GGA-PBEsol gives Ti4Al2Bi (space group #129) a magnetization M of 0.0 μ_B/atom.
r²SCAN+rVV10 predicts that La3IrSb5 (space group P63/mcm) (remark: the magnetic order is undecided) has a magnetization M of 0.1 μ_B/atom.
r²SCAN+rVV10 predicts that Mg2MnN2 (space group #12) has a magnetization M of 0.0 μ_B/atom.
r²SCAN gives LiLa2CoO6 (space group #14) (remark: the magnetic order is undecided) a magnetization M of 0.2 μ_B/atom.
r²SCAN gives LaMoSbO6 (space group #2) a magnetization M of 0.0 μ_B/atom.
r²SCAN gives K6Ir2O9 (space group #59) a magnetization M of 0.0 μ_B/atom.
r²SCAN gives Cu5Sn2S7 (space group #5) a magnetization M of 0.0 μ_B/atom.
r²SCAN+rVV10 gives Ag2MgSiSe3S (space group Cm) a magnetization M of 0.0 μ_B/atom.
r²SCAN+rVV10 predicts that BiZnInOF6 (space group #14) has a magnetization M of 0.0 μ_B/atom.
r²SCAN+rVV10 gives Ga4As2S3 (space group #36) a magnetization M of 0.0 μ_B/atom.
r²SCAN predicts that Tl7HgRu8O28 (space group #166) (remark: the magnetic order is undecided) has a magnetization M of 0.0 μ_B/atom.
r²SCAN+rVV10 predicts that EuHg23Cd8S32 (space group #111) (remark: the magnetic order is undecided) has a magnetization M of 0.1 μ_B/atom.